{"compound": "Co1 La1 N3", "space_group": "#12", "system": "neutral Vac_Co center, simulation box of 30 atoms", "method": "PBEsol", "calculated HOMO-LUMO gap [eV]": 0.016}